DFT results

HSE06 run on lithium indium diphosphate in P2₁, No. 4, Na_Li defect, 1 in 6 finished: lattice constant a = 4.954 Å, lattice constant b = 7.111 Å, lattice constant c = 8.521 Å, mean distance from the doped site to its 4 nearest neighbours = 2.309 Å, change in volume per atom = 0.615 %
r2SCAN run on Pt₃In₂ in P6₃/mmc, No. 194, Hg_In defect (site 2 of 3), 1 in 16 finished: lattice constant a = 5.607 Å, lattice constant c = 13.88 Å, mean distance from the doped site to its 6 nearest neighbours = 2.788 Å, change in volume per atom = 0.162 %